DFT results

CdZnSeS (I212121)
functional: PET-OMat-S (machine-learned potential)
energy of mixing ΔE_mix (reference states: CdZnS2 and CdZnSe2, both in space group P-4m2): 4.055 meV per atom